α-Si3N4 (space group P31c), As on N's site, on the 6c site with 3 Si neighbours at a mean 1.73 Å by r2SCAN meta-GGA => nearest-neighbour As–Si distance, charge state 0 2.14 angstrom, As displacement from the ideal lattice site, charge state 0 0.75 angstrom, nearest-neighbour As–Si distance, charge state -2 2.16 angstrom, As displacement from the ideal lattice site, charge state -2 0.61 angstrom